First-principles data

Crystal, Symmetry, System, Method, Result
paraguanajuatite (dibismuth triselenide), -, H in an interstitial position (H_i), r2SCAN+rVV10, "d_min(H–Se), q = +1 1.56 Å"
orthorhombic diantimony triselenide, Pnma, H in an interstitial position (H_i), DD-RSH-CAM, "d_min(H–Se), q = +1 1.49 Å; d_min(H–Sb), q = -1 1.74 Å"